Simulation summary

BeSb2 in C2/c, no. 15, Te substitutional on Sb (site 2 of 5), sublattice concentration 1/32; PBEsol; substitutional energy 0.13 eV